First-principles data

Crystal, Symmetry, System, Method, Remark, Result
cubic In2O3, -, "substitutional Cu on the In site (Cu_In), in its lowest form at each charge", hybrid DFT (HSE06), the supercell may bias an open shell's anisotropy; not checked against measurements, "slope of the formation energy with tensile biaxial strain in the (001) plane (charge 0) 93 meV/%; slope of the formation energy with tensile strain under uniaxial stress along [110] (charge 0, minimum over orientations) 23 meV/%; slope of the formation energy with tensile strain under uniaxial stress along [110] (charge 0, maximum over orientations) 40 meV/%"
amorphous Si3N4 with 4.3 NH2 and 4.3 NH per 100 Å² of surface, -, "reaction NH2* + PhCOOH → C7H5O2* + NH3 (PhCOOH = benzoic acid), 1.16 nm² cell, gas at 10 Pa", transition-state theory on ωB97M-V//r²SCAN+rVV10, r2SCAN+rVV10 missed its lab check on sticking probabilities; its edge-sharing tetrahedra may be unusually reactive; one patch of a glass that a learned potential made; the slab has a lower form, "log10 of the net rate per site in s⁻¹, ignoring competing reactions (150 °C) 1.3; log10 of the net rate per site in s⁻¹, ignoring competing reactions (250 °C) 0.8; log10 of the net rate per site in s⁻¹, ignoring competing reactions (350 °C) 0.5; log10 of the net rate per site in s⁻¹, ignoring competing reactions (450 °C) 0.2"
Si, -, "Pt–H defect pair (Pt_Si–H_i), charge 0, spin 1/2, about Cs symmetry, nucleus: Si with 4 Si at 2.36 to 2.38 Å, 3.89 Å from the atom with the most spin, mean of 2 alike", PBEsol on HSE06 geometries, -, net spin on the atom (in its Voronoi cell) 0.020 electrons
gas-phase dissociative electron attachment e⁻ + Hf(OMe)4(NHMe2) → Hf(OMe)3(NHMe2) + OCH3⁻, -, -, PBE0-D3(BJ)//ωB97X-D3(BJ), not checked against measurements, thermochemical threshold energy at 0 K 3.52 eV
bare Ru(0001), -, "reaction TiCl4 → TiCl3* + Cl* at a full inhibitor layer of acetic acid (bound by AcOH → C2H3O2* + ½ H2; 7.6 per nm²), less one molecule per cell,, 1.57 nm² cell", r²SCAN+rVV10, "not checked against measurements; from a constrained structure, not a true saddle; includes a rearrangement of the surface; the top may be a constrained point on the way into the layer", "transition-state energy (relative to the separated reactants) -0.28 eV; shift of the transition-state energy by the inhibitor (inhibited less uninhibited surface, each at its best site) 3.04 eV"
Re2Al, I4/mmm, stoichiometric crystal, RPBE + transition-state theory with r²SCAN vibrations, the same calculation in r2SCAN missed its lab check on diffusion in compounds; a lower path may exist, Arrhenius activation energy at 300 °C of the net-transport (not tracer) diffusivity of whole formula units (in the basal plane) 5.05 eV; log10 of the net-transport (not tracer) diffusivity of whole formula units in cm²/s at 100 °C (in the basal plane) -67.2; log10 of the net-transport (not tracer) diffusivity of whole formula units in cm²/s at 300 °C (in the basal plane) -43.4; log10 of the net-transport (not tracer) diffusivity of whole formula units in cm²/s at 400 °C (in the basal plane) -36.8
C-for-Si substitution at the Ru(0001)/Si-terminated CoSi2(111) CSL interface, -, "one solute atom per 0.86 nm², matched at 7:13 surface cells, rotated by 5.2°, Ru strained by 2% and 2%", RPBE, "not checked against measurements; an idealized interface, with no sites tried inside the Ru; the solute relaxes over 1 Å off that site", segregation energy from a substitutional site in bulk CoSi2 (negative if bound) (most stable site) -1.15 eV
"TiO2(001) (anatase, hydroxylated, terminal OH at 4.7 nm⁻²)", -, "surface Ti atom (bonded to 5 O, and to O of the adsorbate; 1.6 Å below the adsorbate-free surface's top heavy atom) beside intact adsorbed iPrOH, coverage 0.78 per nm²", PBEsol ΔSCF on r²SCAN+rVV10 geometries, "the real surface's full reconstruction is left out; its calibration, in a metal, may not carry over; less sure for a transition metal in a compound", "core-level Ti 2p3/2 binding energy (from the vacuum level of the adsorbate-free surface, calibrated to one measured line) 463.06 eV"